Simulation summary

| compound | symmetry | case | functional | result | expt. |
|---|---|---|---|---|---|
| SrNb8O14 | Pbam | temperature: 600, bands: hse06, carriers: electrons, doping: 19 | strained cells' stresses (r2SCAN) | longitudinal elastic modulus (AMSET input) 334 GPa | - |
| cubic BaCeO3 | - | - | HSE06 | calculated VBM–CBM gap 4.31 eV | BaCeO3 (perovskite, Pnma): band gap 3.2 eV |
| ordered Cs1.5Na0.5S | Ibam | - | r2SCAN+rVV10 | average volume per atom 36.1 A^3/atom | - |
| BeZnSi2As4 | I-4 | - | ensemble Monte Carlo (on r2SCAN's valleys corrected by HSE06) | (v_peak − vd(2E_peak))/v_peak for electrons 11 %; maximum of the electron velocity–field curve 1.044 10⁷ cm/s; applied field needed to bring electrons to 90% of their highest drift velocity 51 kV/cm; μe along the field (Monte Carlo) 460 cm²/Vs; average energy per electron in an electric field of 100 kV/cm 0.161 eV; electron ⟨v⟩ over the first 50 nm travelled at F = 100 kV/cm 1.18 10⁷ cm/s | - |